Computed values

Formula & Symmetry & System & Functional & Remark & Result \\
\hline
tetragonal Mo4Ta2Ti5W & I4/mmm, no. 139 & - & DFT (PBEsol) & - & compression modulus 191 GPa \\
rhombohedral O6SrTa3 & R3m, no. 160 & v(Ta)^{×} center, supercell size: 50 atoms & HISS & - & density of states N(E) averaged over approximately EF ± 0.4 eV 0.232 states/eV per atom \\
monoclinic AlBaNbO5 & C2/c, no. 15 & - & hybrid DFT (HSE06) & - & E_f -3.07 eV atom⁻¹ \\
monoclinic AgInSe3Zn & Cm, no. 8 & Ga(In) center, 1 of 6 replaced & hybrid DFT (HSE06) & - & calculated maximum bandgap in the neighbourhood of the Fermi energy 0.966 eV; calculated electronic gap between occupied and empty levels 0.966 eV \\
tetragonal CuPdSn & P4/nmm, no. 129 & - & OFR2 & doubtful & density of states N(E) averaged over approximately EF ± 0.4 eV 0.464 states/eV per atom \\
tetragonal Ge2Nb2Ta (100) & P4/mbm, no. 127 & t_film = 6.8 Å & r2SCAN+SOC & doubtful: it includes the strain energy of another functional's geometry & specific surface energy 2.29 J/m² \\
hexagonal AlC2Nb4Si (11-20) & P-6m2, no. 187 & t_film = 7.8 Å & hybrid DFT (HSE06) & - & E_vac − EF 3.75 eV \\
tetragonal CrN5Nb4 (100) & I4/m, no. 87 & t_film = 3.4 Å & DFT (PBEsol) & doubtful: the result may have an error that comes from the set-up or the analysis & largest on-site spin moment 2.527 Bohr magnetons \\
tetragonal AgLaYZn & P4mm, no. 99 & Zr(Y) center, 1 of 8 replaced & r2SCAN+SOC & - & density of states N(E) averaged over approximately EF ± 0.4 eV 0.870 states/eV per atom \\
Nb2V3Fe & P63/mmc & neutral V vacancy, 36-atom cell, from the pure elements & DFT (PBEsol) & - & formation energy 2.83 eV \\
monoclinic C3Hf6O2 & C2/m, no. 12 & - & DFT (r2SCAN) & doubtful: two programs disagree under PBEsol & E_f -1.67 eV atom⁻¹ \\
triclinic S10Ta2W3 & P1, no. 1 & - & DFT (PBEsol) & - & density of states N(E) averaged over approximately EF ± 0.4 eV 0.329 states/eV per atom \\
MnBe5Te6 & Cm & - & SCAN+rVV10 & - & calculated energy band gap 1.35 eV \\
trigonal P2Pb3Se6 & P-3, no. 147 & - & DFT (PBEsol) & - & elastic-constant Debye temperature TD 145.0 K \\
monoclinic ordered MgHf1.5Ti0.5O5 & Cm, no. 8 & - & DFT (PBEsol) & - & calculated energy band gap 3.32 eV \\
orthorhombic NiPt2Ta (100) & Pmmn, no. 59 & t_film = 6.6 Å & DFT (r2SCAN) & - & density of states N(E) averaged over approximately EF ± 0.2 eV 0.428 states/eV per atom \\